DFT results

Task: estimate the r²SCAN result for orthorhombic MgAu11 (Cmmm, orthorhombic).
Answer: L* 86, CIELAB a* 11, colour coordinate b* 26 and chroma in the CIE L*a*b* colour space 28

Q: What does r²SCAN give for orthorhombic Ag5Au3 (Cmmm, orthorhombic)?
A: The L* is 95, the CIELAB a* is -6, the colour coordinate b* is 30 and the chroma in the CIE L*a*b* colour space is 30.

Q: What does r²SCAN give for ZnIn2Ga2 (R-3m)?
A: The L* is 96, the CIELAB a* is 0.00, the colour coordinate b* is 0.00 and the chroma in the CIE L*a*b* colour space is 0.00.

Task: estimate the r²SCAN result for orthorhombic TiNiP (Pnma, orthorhombic).
Answer: L* 76, CIELAB a* -1, colour coordinate b* 4 and chroma in the CIE L*a*b* colour space 4

Q: What does r²SCAN+rVV10 give for monoclinic Sr2GaBiP (P2_1/m, monoclinic)?
A: The L* is 63, the CIELAB a* is 2, the colour coordinate b* is -2 and the chroma in the CIE L*a*b* colour space is 3.

Q: What does r²SCAN give for triclinic Ta6S (P-1, triclinic)?
A: The L* is 80, the CIELAB a* is 0.00, the colour coordinate b* is 2 and the chroma in the CIE L*a*b* colour space is 2.

Q: What does r²SCAN give for tetragonal Y4Ru3Pd (P4/mmm, tetragonal)?
A: The L* is 75, the CIELAB a* is 2, the colour coordinate b* is 9 and the chroma in the CIE L*a*b* colour space is 9.

Task: estimate the r²SCAN result for Ru2Sn3 (P-4c2).
Answer: L* 75, CIELAB a* 0.00, colour coordinate b* 2 and chroma in the CIE L*a*b* colour space 2

Q: What does r²SCAN give for orthorhombic La3Ir2Ga9 (Immm, orthorhombic)?
A: The L* is 79, the CIELAB a* is 0.00, the colour coordinate b* is 3 and the chroma in the CIE L*a*b* colour space is 3.

Task: estimate the r²SCAN result for monoclinic Ca4IrIn (C2/c, monoclinic).
Answer: L* 78, CIELAB a* 2, colour coordinate b* 11 and chroma in the CIE L*a*b* colour space 11

Q: What does r²SCAN give for orthorhombic CaLaCu4 (Immm, orthorhombic)?
A: The L* is 78, the CIELAB a* is 10, the colour coordinate b* is 5 and the chroma in the CIE L*a*b* colour space is 11.

Q: What does r²SCAN+rVV10 give for hexagonal RhIn6Sb2 (P-62m, hexagonal)?
A: The L* is 86, the CIELAB a* is -1, the colour coordinate b* is 3 and the chroma in the CIE L*a*b* colour space is 3.

Q: What does r²SCAN give for PdAl7 (Cmcm)?
A: The L* is 94, the CIELAB a* is 0.00, the colour coordinate b* is 0.00 and the chroma in the CIE L*a*b* colour space is 0.00.

Task: estimate the r²SCAN result for orthorhombic ScMoNi6 (Pmm2, orthorhombic).
Answer: L* 82, CIELAB a* 1, colour coordinate b* 1 and chroma in the CIE L*a*b* colour space 1

Task: estimate the r²SCAN result for hexagonal Sr2CaZn6 (P6/mmm, hexagonal).
Answer: L* 86, CIELAB a* 3, colour coordinate b* 2 and chroma in the CIE L*a*b* colour space 3

Task: estimate the r²SCAN result for hexagonal Mn2Si (P-62m, hexagonal).
Answer: L* 77, CIELAB a* 1, colour coordinate b* 3 and chroma in the CIE L*a*b* colour space 3